{"formula": "tetragonal Ca₁₅CuS₁₆", "sg": "I4/mmm", "xc": "HSE06", "net magnetization [Bohr magnetons per atom]": 0.0}
{"formula": "orthorhombic LaRhIn₂", "sg": "Cmcm", "xc": "r2SCAN+rVV10", "net magnetization [Bohr magnetons per atom]": 0.0}